Simulation summary

•Si≡Si_2O centre near the interface of Si(001)/SiO$_2$/Al:HfO$_2$, 0.4 Å into the Si from interface 4, the lower (001) face of Si against SiO2, total charge 0, reaction: Si• + H2 → Si-H + H by LC-ωPBE (remark: one path at one site in one model; the released atom ends up bonded, not free; an end point may not be fully relaxed; the same calculation in HSE06 missed its lab check) → energy of the transition state relative to the neutral dangling bond alone and H2 in the gas 0.97 eV, energy of the final state relative to the neutral dangling bond alone and H2 in the gas 0.00 eV
threefold-coordinated C adatom in a hollow site, bonded to three Si and carrying a dangling bond, near SiO$_2$ on the polar faces of 4H-SiC (model 3), 0.5 Å into the amorphous SiO2 from interface 1, the Si face, (0001), of 4H-SiC against SiO2, total charge 0, reaction: C• + H2 → C-H + H by DFT-HSE06 (remark: one path at one site in one model; this method missed its lab check) → energy of the transition state relative to the neutral dangling bond alone and H2 in the gas 0.50 eV, reaction energy from separated reactants to separated products -0.19 eV